DFT results

RPBE at r2SCAN's lattice predicts that a H$_{\mathrm{i}}$-V$_{\mathrm{Cd}}$ pair in zinc blende CdTe (#216) (charge -1, C3v symmetry) has a length of the H–Te bond at the defect center in a supercell of 64 lattice sites with single-k-point sampling of 1.681 Å.